First-principles data

gaseous AsH2Et⁺ (doublet, cation of: ethylarsine) was studied in ωB97X-D3(BJ), where its zero-point vibrational energy (ZPVE) equals 2.223 eV.
Within ωB97X-D3(BJ), gaseous NiF(dmamp)⁺ (doublet, cation of: (1-dimethylamino-2-methyl-2-propoxo)fluoronickel) is found to have a zero-point vibrational energy (ZPVE) of 5.607 eV.
Within ωB97X-D3(BJ), gaseous WHF5⁺ (doublet, rearranged, cation of: pentafluorohydridotungsten) is found to have a zero-point vibrational energy (ZPVE) of 0.577 eV, a lowest normal-mode frequency (harmonic) of 109 cm^-1 and a highest harmonic frequency ω_max of 3868 cm^-1.
gaseous Mo(vinyl)F5⁺ (doublet, rearranged, cation of: pentafluoro(vinyl)molybdenum) was studied in ωB97X-D3(BJ), where its zero-point vibrational energy (ZPVE) equals 1.492 eV.
Within ωB97X-D3(BJ), gaseous Ru(PhEt)⁺ (doublet, cation of: (ethylbenzene)ruthenium) is found to have a zero-point vibrational energy (ZPVE) of 4.407 eV.
gaseous TiCl3(acac) (name: (acetylacetonato)trichlorotitanium) was studied in ωB97X-D3(BJ), where its zero-point vibrational energy (ZPVE) equals 3.218 eV.
Within ωB97X-D3(BJ), gaseous TiCl4(AsH3)⁺ (doublet, cation of: (arsine)tetrachlorotitanium) is found to have a zero-point vibrational energy (ZPVE) of 0.835 eV.
gaseous HfO2⁻ (doublet, anion of: hafnium dioxide) was studied in ωB97X-D3(BJ), where its zero-point vibrational energy (ZPVE) equals 0.119 eV.
gaseous PhCN (name: benzonitrile) was studied in ωB97X-D3(BJ), where its zero-point vibrational energy (ZPVE) equals 2.735 eV.
gaseous Bi(OMe) (name: methoxobismuth) was studied in ωB97X-D3(BJ), where its zero-point vibrational energy (ZPVE) equals 1.112 eV, its lowest normal-mode frequency (harmonic) equals 102 cm^-1 and its highest harmonic frequency ω_max equals 3098 cm^-1.
Within ωB97X-D3(BJ), gaseous Zn(OSiMe3)⁺ (singlet, rearranged, cation of: (trimethylsiloxo)zinc) is found to have a zero-point vibrational energy (ZPVE) of 3.110 eV.
Within ωB97X-D3(BJ), gaseous Sn(NEtMe)4⁻ (doublet, anion of: tetrakis(ethylmethylamido)tin) is found to have a zero-point vibrational energy (ZPVE) of 11.954 eV.
gaseous Ru(CNMe)⁻ (doublet, anion of: (methyl isocyanide)ruthenium) was studied in ωB97X-D3(BJ), where its zero-point vibrational energy (ZPVE) equals 1.259 eV, its lowest normal-mode frequency (harmonic) equals 74 cm^-1 and its highest harmonic frequency ω_max equals 3066 cm^-1.
gaseous GeMe(NH2)3 (name: triamino(methyl)germane) was studied in ωB97X-D3(BJ), where its zero-point vibrational energy (ZPVE) equals 3.118 eV.
gaseous GaMePh (name: methyl(phenyl)gallium) was studied in ωB97X-D3(BJ), where its zero-point vibrational energy (ZPVE) equals 3.442 eV.
Within ωB97X-D3(BJ), gaseous ZrF4⁻ (doublet, anion of: zirconium tetrafluoride) is found to have a zero-point vibrational energy (ZPVE) of 0.178 eV, a lowest normal-mode frequency (harmonic) of 81 cm^-1 and a highest harmonic frequency ω_max of 554 cm^-1.
gaseous In(allyl)3⁺ (doublet, cation of: tris(allyl)indium) was studied in ωB97X-D3(BJ), where its zero-point vibrational energy (ZPVE) equals 5.713 eV.
gaseous MnH(CO) (name: carbonylhydridomanganese) was studied in ωB97X-D3(BJ), where its zero-point vibrational energy (ZPVE) equals 0.334 eV, its lowest normal-mode frequency (harmonic) equals 216 cm^-1 and its highest harmonic frequency ω_max equals 2062 cm^-1.
Within ωB97X-D3(BJ), gaseous Sr(allyl)2⁻ (doublet, anion of: bis(allyl)strontium) is found to have a zero-point vibrational energy (ZPVE) of 3.682 eV.
gaseous Zn(O2CH) (name: (formato)zinc) was studied in ωB97X-D3(BJ), where its zero-point vibrational energy (ZPVE) equals 0.630 eV, its lowest normal-mode frequency (harmonic) equals 196 cm^-1 and its highest harmonic frequency ω_max equals 3074 cm^-1.
gaseous HfF(NMe2)2 (name: bis(dimethylamido)fluorohafnium) was studied in ωB97X-D3(BJ), where its zero-point vibrational energy (ZPVE) equals 4.497 eV.
gaseous Ba(OH)⁻ (singlet, anion of: hydroxobarium) was studied in ωB97X-D3(BJ), where its zero-point vibrational energy (ZPVE) equals 0.312 eV.
gaseous BH2(CF3)⁻ (doublet, anion of: (trifluoromethyl)borane) was studied in ωB97X-D3(BJ), where its zero-point vibrational energy (ZPVE) equals 0.855 eV, its lowest normal-mode frequency (harmonic) equals 139 cm^-1 and its highest harmonic frequency ω_max equals 2572 cm^-1.
Within ωB97X-D3(BJ), gaseous Ru(EtCp)Me(CO)2 (name: dicarbonyl(ethylcyclopentadienyl)(methyl)ruthenium) is found to have a zero-point vibrational energy (ZPVE) of 5.374 eV.
gaseous TaF5(OMe2)⁻ (doublet, anion of: (dimethyl ether)pentafluorotantalum) was studied in ωB97X-D3(BJ), where its zero-point vibrational energy (ZPVE) equals 2.495 eV.
Within ωB97X-D3(BJ), gaseous NbI3⁻ (quartet, anion of: niobium triiodide) is found to have a zero-point vibrational energy (ZPVE) of 0.046 eV.
Within ωB97X-D3(BJ), gaseous Zr(MeCp)2(OMe)⁻ (singlet, anion of: methoxobis(methylcyclopentadienyl)zirconium) (remark: more diffuse functions might bind the anion more) is found to have a zero-point vibrational energy (ZPVE) of 7.161 eV.
Within ωB97X-D3(BJ), gaseous IrFCl2⁺ (doublet, cation of: dichlorofluoroiridium) (remark: a ground state's spin is unsure) is found to have a zero-point vibrational energy (ZPVE) of 0.132 eV.
Within ωB97X-D3(BJ), gaseous Al(NCO)⁺ (doublet, cation of: (isocyanato)aluminium) is found to have a zero-point vibrational energy (ZPVE) of 0.377 eV, a lowest normal-mode frequency (harmonic) of 77 cm^-1 and a highest harmonic frequency ω_max of 2408 cm^-1.
gaseous HfPh(OMe)3 (name: trimethoxo(phenyl)hafnium) was studied in ωB97X-D3(BJ), where its zero-point vibrational energy (ZPVE) equals 5.853 eV.
Within ωB97X-D3(BJ), gaseous SiH3(SMe) (name: (methanethiolato)silane) is found to have a zero-point vibrational energy (ZPVE) of 1.759 eV.
gaseous Al(OiPr)2⁻ (singlet, anion of: diisopropoxoaluminium) was studied in ωB97X-D3(BJ), where its zero-point vibrational energy (ZPVE) equals 5.330 eV.